Task: estimate the PBEsol on r²SCAN+rVV10 geometries result for a freestanding (100)-oriented antipolar Pbca ZrO₂ thin film with a thickness of 3 cation layers (indexed with a = 10.1 Å, b = 5.3 Å, c = 5.1 Å, no adsorbates) (remark: not checked against measurements; it may have no barrier to the lower form; only metastable).
Answer: surface energy (mean of both faces) 2.01 J m-2, ΔE vs. bulk monoclinic (P21/c) 1161.2 meV per cation and magnitude of the vacuum-level offset between the two faces 0.32 eV